First-principles data

- orthorhombic tantalum tungsten sulfide (TaW₃S₈) (space group Pmm2), +1% equibiaxial strain in (010): GFN1-xTB (tight binding) V/N 17 A^3/atom
- tetragonal Rh-Cu-Al compound RhCuAl₄ (space group I422), under uniaxial strain of +2% in the [110] direction, other dimensions fixed: MACE-MPA-0 (machine-learned potential) strain-induced change in total energy 4.222 meV per atom, uniaxial stress σ (positive in tension) 4.345 GPa
- cubic barium lead titanium oxide (BaPbTi₂O₆) (space group Fm3̄m), 4 GPa: GGA-PBEsol V/N 12 A^3/atom
- cubic ruthenium silicide (RuSi₂) (space group Fm3̄m), constrained to the NiSi₂ lattice: GGA-PBEsol near-Fermi-level density of states (DOS, window half-width ≈ 0.2 eV) 0.618 states/eV per atom, mean Fermi speed 6.284 10⁵ m/s
- tetragonal indium sodium sulfide (InNaS) (space group P4/mmm): r²SCAN near-Fermi-level density of states (DOS, window half-width ≈ 0.2 eV) 0.315 states/eV per atom, mean Fermi speed 6.223 10⁵ m/s
- WMoSb2 (space group P-6m2), +0.8% biaxial strain in the (10-10) plane: GGA-PBEsol calculated bandgap energy 0.0 eV
- Hg2PI (space group R3m): r²SCAN near-Fermi-level density of states (DOS, window half-width ≈ 0.2 eV) 0.037 states/eV per atom
- orthorhombic perovskite NbKO₃: GGA-PBE calculated Eg^dir 2.798 eV
- hexagonal Na-Y-Pd compound NaYPd₁₀ (space group P6/mmm): SevenNet-l3i5 (machine-learned potential) V/N 18 A^3/atom
- TmCoGa (space group Pnma): GGA-PBE V/N 17 A^3/atom
- monoclinic W₄SeTe₇ (space group Pm), +3.38% [001]/[010] shear strain: PBE+D3(BJ) near-Fermi-level density of states (DOS, window half-width ≈ 0.4 eV) 0.286 states/eV per atom, strain-induced change in total energy 3.093 meV per atom, σ_shear 1.180 GPa
- tungstenite (WS₂) (space group P6₃/mmc), 1 GPa: GGA-PBEsol calculated bandgap energy 0.9 eV; vs measured: WS2 (P63/mmc) at ambient pressure: band gap = 1.4 eV (indirect, bulk)
- BiSbS₃, two-dimensional structure, uniaxially strained in-plane by -1.5%, normal to a shortest lattice vector: GGA-PBEsol average nearest-neighbor distance 2.712 Å, thickness between the outermost atoms 6.573 Å, minimum first-shell distance around Bi 2.701 Å, first-shell Bi bond distance (max.) 2.944 Å, lateral strain ε_lat (in-plane) 0.442 %
- Cd2SSe (space group P3m1), +0.5% uniaxial strain along [0001]: GGA-PBEsol frequency of the lowest Γ-point optical mode (negative values denote imaginary frequencies) 37.28 cm^-1
- trigonal Ge₅Si₃ (space group P3m1), uniaxial [112̄0] strain of -0.8%: GGA-PBEsol mean transverse normal strain 0.160 %
- TlSe-type GaInSe₂ (space group I4/mcm): GGA-PBEsol (remark: doubtful: it includes the strain energy of another functional's geometry) E_form -0.5 eV per atom